First-principles data

## Al2GaInO6 in R3, rhombohedral, neutral missing In atom (VIn), 40-site supercell, all Δμ = 0 relative to the elemental phases
MACE-MPA-0+D3(BJ) (machine-learned potential) results
defect formation energy: 7.74 eV

## magnesium germanium nitride in P3m1, trigonal, neutral Mg antisite on the Ge site (MgGe), 36-site supercell, all Δμ = 0 relative to the elemental phases
GGA-PBEsol results
defect formation energy: 0.54 eV

## Si2CO6 in C2, monoclinic, neutral missing C atom (VC), 36-site supercell, all Δμ = 0 relative to the elemental phases
GGA-PBEsol results
defect formation energy: 10.01 eV

## HfNbC2 in P4/mmm, neutral C vacancy (next to 4 Hf and 2 Nb), 32-atom cell, from the pure elements
GGA-PBEsol results
defect formation energy: 1.04 eV

## Ge2As2Te5 in P-3m1, trigonal, neutral missing Te atom (VTe) (next to 3 As), 36-site supercell, all Δμ = 0 relative to the elemental phases
rVV10 results
defect formation energy: 1.59 eV

## Al4SiO8 in C2/m, monoclinic, neutral missing O atom (VO) (next to 3 Al), 26-site supercell, all Δμ = 0 relative to the elemental phases
SevenNet-l3i5 (machine-learned potential) results
defect formation energy: 6.56 eV

## GaInSc2O6 in P-3m1, trigonal, neutral interstitial Ga (Ga(i)), 30-site supercell, all Δμ = 0 relative to the elemental phases
MACE-MPA-0 (machine-learned potential) results
defect formation energy: 0.85 eV

## NbWMo2Se8 in P-6m2, neutral Se vacancy (site 3 of 4), 36-atom cell, from the pure elements
rev-vdW-DF2 results
defect formation energy: 3.09 eV

## Sn2GeS2Se4, neutral Ge antisite on the Sn site (GeSn) (next to 3 S and 3 Se) in a sheet, 27-site supercell, all Δμ = 0 relative to the elemental phases
r²SCAN results
remark: doubtful: it includes the strain energy of another functional's geometry
defect formation energy: 0.83 eV

## MgZn2O3 in P21, neutral O interstitial, 24-atom cell, from the pure elements
GGA-PBE results
remark: doubtful: it includes the strain energy of another functional's geometry
defect formation energy: 1.95 eV

## Al12NbTaTi2 in Pmmm, orthorhombic, neutral Ta antisite on the Ti site (TaTi), 32-site supercell, all Δμ = 0 relative to the elemental phases
DFT-LDA results
remark: doubtful: it includes the strain energy of another functional's geometry
defect formation energy: 0.29 eV

## GeAsSe, neutral missing Ge atom (VGe) (site 1 of 2) in a sheet, 24-site supercell, all Δμ = 0 relative to the elemental phases
SevenNet-l3i5+D3(BJ) (machine-learned potential) results
defect formation energy: 1.40 eV

## Na3BN2 in P21/c, monoclinic, neutral interstitial B (B(i)), 24-site supercell, all Δμ = 0 relative to the elemental phases
MACE-MPA-0 (machine-learned potential) results
defect formation energy: 1.87 eV

## GaAlP2 in P-4m2, tetragonal, neutral Al antisite on the Ga site (AlGa) (site 1 of 2), 24-site supercell, all Δμ = 0 relative to the elemental phases
revPBE+D3 results
remark: doubtful: it includes the strain energy of another functional's geometry
defect formation energy: -0.37 eV

## Nb3In in Pm-3n, neutral B interstitial, 32-atom cell, In-rich
GGA-PBEsol results
defect formation energy: 1.25 eV

## Al2V3TiC2 in P3m1, trigonal, neutral Al antisite on the Ti site (Al(Ti)), 32-site supercell, all Δμ = 0 relative to the elemental phases
GGA-PBEsol results
defect formation energy: 1.74 eV